First-principles data

Mo3TeSSe4 in Cm, #8 by PET-MAD-S 1.6 (machine-learned potential) (remark: doubtful: it includes the strain energy of another functional's geometry) -> energy of mixing ΔE_mix (reference states: Mo3S2Se4 and Mo3Te2Se4, both in space group Cm) -0.935 meV per atom